| crystal | space group | functional | density [g/cm³] | energy above competing phases [meV/atom] | cohesive energy [eV/atom] |
|---|---|---|---|---|---|
| Zn6VO16P3 | P1 | r²SCAN | 3.91 | 5 | 4.79 |